Simulation summary

Within r2SCAN, orthorhombic Zr6NbAu5 (space group Cmmm) is found to have a R(450 nm) of 46 %, a R(550 nm) of 52 %, a R(633 nm) of 58 % and a R(650 nm) of 59 %.

Within r2SCAN, tetragonal LaNi2Ge3 (space group I4/mmm) is found to have a R(450 nm) of 44 %, a R(550 nm) of 45 %, a R(633 nm) of 47 % and a R(650 nm) of 48 %.

orthorhombic ScZr2 (space group Cmcm) was studied in r2SCAN, where its R(450 nm) equals 60 %, its R(550 nm) equals 58 %, its R(633 nm) equals 59 % and its R(650 nm) equals 58 %.

Within r2SCAN, LaRuGa4 (space group Pmma) is found to have a R(450 nm) of 49 %, a R(550 nm) of 55 %, a R(633 nm) of 53 % and a R(650 nm) of 52 %.

Within r2SCAN, orthorhombic Pd3Au4Al4 (space group Immm) is found to have a R(450 nm) of 54 %, a R(550 nm) of 58 %, a R(633 nm) of 55 % and a R(650 nm) of 56 %.

Within r2SCAN, orthorhombic YPd4Ge (space group Pmma) is found to have a R(450 nm) of 57 %, a R(550 nm) of 56 %, a R(633 nm) of 59 % and a R(650 nm) of 59 %.

cubic MgTiAg2 (space group Fm-3m) was studied in r2SCAN, where its R(450 nm) equals 44 %, its R(550 nm) equals 53 %, its R(633 nm) equals 55 % and its R(650 nm) equals 55 %.

BaCu3Te3 (space group P63/m) was studied in r2SCAN+rVV10, where its R(450 nm) equals 31 %, its R(550 nm) equals 24 %, its R(633 nm) equals 19 % and its R(650 nm) equals 17 %.